- NiAs-type aluminium phosphide, +1% biaxial strain parallel to (0001), zero out-of-plane strain: DFT-LDA lowest optical phonon at the zone centre (negative if imaginary) 177.6 cm⁻¹